{"compound": "TeO3", "space_group": "R-3c", "method": "DFT (r2SCAN)", "high-frequency dielectric constant ε_∞ (r2SCAN)": 4.54}
{"compound": "scandium bismuth selenide Sc4Bi3Se", "space_group": "Cmmm, no. 65", "method": "Eliashberg theory (on r2SCAN's linear response, with PBEsol's spin-orbit correction)", "linear specific heat coefficient γ_el (r2SCAN, incl. any SOC correction) [mJ/(mol K²)]": 8.96, "anisotropic Eliashberg T_c (r2SCAN, with any spin-orbit correction) [K]": 0.0, "electron-phonon coupling constant": 0.26, "superconducting critical temperature T_c from the isotropic Eliashberg equations [K]": 0.0, "electron–phonon coupling constant times mean square phonon energy (r2SCAN, including any spin–orbit correction) [meV²]": 84, "Allen-Dynes logarithmic average frequency ω_ln (r2SCAN, any SOC correction included) [meV]": 15.5}